Calculated properties

Compound	Symmetry	Functional	Result
Al1 O1 Ti3	Pm-3m, no. 221	r²SCAN	zz component of the Ti electric-field-gradient tensor in its principal axis system -3.14 ×10²¹ V/m²; ηQ(Ti) 0.00; modulus of the titanium nuclear quadrupole coupling e²Qq/h 18.7 MHz; highest-frequency Ti NQR line 4.02 MHz; zz component of the Al electric-field-gradient tensor in its principal axis system 0.00 ×10²¹ V/m²; zz component of the O electric-field-gradient tensor in its principal axis system 0.00 ×10²¹ V/m²
Fe1 Ir4 Ru1	Pmmm, no. 47	r²SCAN	K0 323 GPa
Be1 S4 Sn1 Tl2	I-4, no. 82	r2SCAN+rVV10 shifted to the HSE06 gap	computed offset of the absorption onset above the band gap 0.59 eV; E_onset (direct absorption, α = 10/μm) 3.17 eV; direct optical absorption coefficient α at λ = 589 nm 0.00 per μm; ideal PCE at 0.5 μm absorber thickness (direct transitions only) 3.1 %
Mn1 O6 Sm1 Te1	Cc, no. 9	r2SCAN+U	μ_Mn (excl. 4f moments) 3.36 μ_B
Ga1 Ni14 Rh1	Amm2, no. 38	r²SCAN	mean net atomic charge of Ni from Bader analysis 0.00 e; mean net atomic charge of Rh from Bader analysis -0.45 e; mean net atomic charge of Ga from Bader analysis 0.49 e
Zr3IrN	Cmcm	r²SCAN	formation enthalpy -1.27 eV/atom
Ge2 La1 Pd1 Pt1	P4/nmm, no. 129	r²SCAN	zz component of the La electric-field-gradient tensor in its principal axis system 3.81 ×10²¹ V/m²; ηQ(La) 0.00; modulus of the lanthanum nuclear quadrupole coupling e²Qq/h 19.0 MHz; highest-frequency La NQR line 4.06 MHz; zz component of the Pd electric-field-gradient tensor in its principal axis system 2.72 ×10²¹ V/m²; ηQ(Pd) 0.00
C12H20BPSi	P21, no. 4	HSE	computed smallest direct band-gap energy Eg,dir 5.19 eV; computed band gap with SOC 5.19 eV